| crystal | symmetry | system | theory | remark | closest O···O contact [Å] | minimum O–N nearest-neighbor distance [Å] | minimum O–Ta nearest-neighbor distance [Å] | closest N···N contact [Å] | minimum N–Ta nearest-neighbor distance [Å] | closest Ta···Ta contact [Å] |
|---|---|---|---|---|---|---|---|---|---|---|
| TaN | Fm-3m | randomly placed O atoms on N sites, 5.8 per 100 lattice sites, or 12% of the N sites | PBEsol | the perfect host distorts too; many defects may have changed form on relaxing; a cell changed shape, which a film might not allow; not fully relaxed | 2.39 | 2.48 | 2.05 | 2.57 | 2.02 | 2.75 |